WCo3Ni4 [I4/mmm], neutral W vacancy, 32-atom cell
functional: PBEsol
DOS near EF (about ±0.4 eV): 1.192 states/eV per atom
spin polarization near the Fermi level: -41.16 %
net spin magnetisation per cell: 20.08 μB
maximum local spin moment: 1.733 μB